Computed values

| crystal | space group | functional | remark | energy of mixing ΔE_mix (reference states: Y2Ni2Sn and Y2Co2Sn, both in space group Cmmm) [meV/atom] |
|---|---|---|---|---|
| SnNiCoY2 | Pm, monoclinic | DFT-LDA | doubtful: it includes the strain energy of another functional's geometry | -4.093 |